DFT results

We ran transition-state theory on HSE06-D3(BJ)//r2SCAN+rVV10 on the reaction O-H* + MoOCl4 → O-MoOCl3* + HCl at a full inhibitor layer of ethanol (bound by EtOH + OH* → C2H5O* + H2O; 3.4 per nm²), less one molecule per cell, on amorphous SiO2 with 4.1 OH per nm² (1.45 nm² cell, gas at 10 Pa) (remark: not checked against measurements; an unconfirmed saddle; one patch of a glass that a learned potential made; the slab has a lower form; with estimated vibrations) and found that its Arrhenius Ea of the reaction from the adsorbed state at 400 °C is 0.87 eV, its log10 of the surface reaction rate constant relative to the adsorbed state, k in s⁻¹, T = 400 °C is 6.7, its decadic logarithm of the reverse reaction rate constant, k in s⁻¹, at 400 °C is 10.0 and its log10 of the reactive uptake coefficient at 400 °C is -3.6.